[rev-vdW-DF2] Co(iPr-amd)2 adsorbed on Co/Si-terminated CoSi(100) precovered with 1.9 N(CH3)2 per nm², 1.56 nm² cell, iPr-amd: N,N'-diisopropylacetamidinate (remark: close to its periodic image, so may depend on the cell's size): maximum Co–N bond distance in the adsorbate = 2.28 Å